1. tetragonal W5Si3 (pentatungsten trisilicide) [I4/mcm], Si vacancy defect: r2SCAN + transition-state theory with r2SCAN vibrations (remark: this method missed its lab check on diffusion in compounds; a lower path may exist) lg D of the defect itself, ⊥ c, 300 °C, D in cm² s⁻¹ -50.3
2. gaseous TaO(OH), name: hydroxooxotantalum: PBE0-D3(BJ)//ωB97X-D3(BJ) E(triplet) − E(singlet) 0.24 eV
3. SnS-type GeSe monolayer, at -2% strain along the zigzag axis with the other axis held, uniform polarization reversal at fixed lattice, s is the path length over all atoms: r2SCAN+rVV10 (remark: not checked against measurements; the gap closes away from the polar form, so it's sensitive to the k-mesh) E_rel at s = 0.17 Å (reference: s = 0) 45.9 meV per 4-atom cell, E_rel at s = 0.37 Å (reference: s = 0) 256.5 meV per 4-atom cell, E_rel at s = 0.58 Å (reference: s = 0) 408.3 meV per 4-atom cell, E_rel at s = 0.88 Å (reference: s = 0) 254.6 meV per 4-atom cell, E_rel at s = 1.13 Å (reference: s = 0) 232.5 meV per 4-atom cell
4. monoclinic InGaZnO4 (IGZO) [P2/m], defect pair of an In vacancy defect and an Al substitutional on Zn, ordered cations, ground-state configuration in each charge state: HSE (remark: the supercell may bias an open shell's anisotropy; not checked against measurements) formation energy change ΔE_form at the VBM for defect charge -1 and a -1.5% hydrostatic change in cell volume -63 meV, formation energy change ΔE_form at the VBM for defect charge -1 and a +1.5% hydrostatic change in cell volume 48 meV, E_form(ε_biax = -2%) − E_form(ε_biax = 0), (001) plane, q = -1, E_F = E_V -296 meV, E_form(ε_biax = +2%) − E_form(ε_biax = 0), (001) plane, q = -1, E_F = E_V 60 meV, ΔE_f (q = -1, E_F = E_VBM) at -1% strain under uniaxial stress along [100] -59 meV, ΔE_f (q = -1, E_F = E_VBM) at +1% strain under uniaxial stress along [100] 45 meV
5. SiO adsorbed on Ru(0001) already carrying 15.7 Si adatoms per square nanometre, lateral cell area: 1.02 nm²: rev-vdW-DF2 (remark: the layer is metastable) d(O_ads–Si_surf), shortest 1.66 Å, shortest bond from adsorbate Si to surface Si 2.51 Å, d(O–Si) in the adsorbate 1.73 Å
6. gas-phase reaction Si(NC4H8)(OMe)3 → Si(OMe)3 + NC4H8, NC4H8: pyrrolidino: a collision-limit estimate on ωB97M(2)//PBE0-D3(BJ) (remark: not checked against measurements) upper-bound log10 k(p→∞) at 200 °C, with k in s⁻¹ -27.3, upper-bound log10 k(p→∞) at 300 °C, with k in s⁻¹ -19.0, upper-bound log10 k(p→∞) at 400 °C, with k in s⁻¹ -13.2
7. hydroxylated monoclinic HfO2(-111), with 2.3 terminal OH and 2.3 bridging OH per nm², C atom (in C3H9HfNO; bonded to 3 H and N) of the adsorbed product of the step (O)2Hf(NEtMe)2* + H2O → (O)2Hf(NEtMe)(OH)* + HNEtMe (earlier: Hf(NEtMe)4 binds at O-H and loses NEtMe as HNEtMe, then the grafted group loses NEtMe as HNEtMe to another O-H), coverage 0.76 per nm²: PBEsol ΔSCF on r2SCAN+rVV10 geometries (remark: not checked against measurements; the product may have lower forms) XPS chemical shift of C 1s referenced to C bonded to 3 H and one N in TEMAHf vapor -0.14 eV
8. hexagonal lanthanum oxide [P-3m1], defect pair of H in an interstitial position and H in an interstitial position, ground-state configuration in each charge state: DD-r2SCAN (remark: the pair may not be bound; not checked against measurements) trap level E_t − E_v (0/2-) 4.11 eV, pressure derivative of the (0/-2) level position above the valence-band maximum 13 meV/GPa, pressure derivative of the (0/-2) level depth below the conduction-band minimum -10 meV/GPa